1. GaAl2BP4 in P3m1: HSE calculated minimum vertical band gap 1.656 eV
2. Ca3Pt2Ge3 in P21/m, neutral calcium-site vacancy (9-fold site), 32-atom cell: HSE electronic density of states near the Fermi level (within about 0.4 eV) 0.399 states/eV per atom